Simulation summary

When Li8V5S14 [P21/m] is calculated with r2SCAN meta-GGA, the shear modulus is 31 GPa and the Young's modulus is 78 GPa.